HSE06 predicts that Tc on Si's site in α-quartz SiO2 (P3221) (charge +2, spin 1/2, about C2 symmetry, nucleus: O with 1 Si at 1.73 Å and 1 Tc at 1.75 Å, 1.75 Å from the atom with the most spin, mean of 2 alike) has an isotropic hyperfine parameter a for ¹⁷O of -5.60 MHz, an A_dip(¹⁷O) (A∥ = A_iso + 2A_dip) of -14.6 MHz, a ¹⁷O nuclear quadrupole coupling e²Qq/h of -4.19 MHz, an asymmetry parameter η of 0.49, a N↑ − N↓ in the atom's Voronoi cell of 0.061 electrons and a s-orbital spin population in the atom's PAW sphere of 0.001 electrons.
HSE06 predicts that a nitrogen–nitrogen defect pair (N_O–N_O) in m-HfO2 (charge +1, spin 1/2, on the O site with 3 Hf at a mean 2.08 Å and the O site with 3 Hf at a mean 2.08 Å, about C1 symmetry, nucleus: O with 3 Hf at 2.05 to 2.11 Å, 2.72 Å from the atom with the most spin) has an isotropic hyperfine parameter a for ¹⁷O of -6.67 MHz, an A_dip(¹⁷O) (A∥ = A_iso + 2A_dip) of -3.33 MHz, a ¹⁷O nuclear quadrupole coupling e²Qq/h of -0.89 MHz, an asymmetry parameter η of 0.63, a N↑ − N↓ in the atom's Voronoi cell of 0.019 electrons and a s-orbital spin population in the atom's PAW sphere of 0.001 electrons.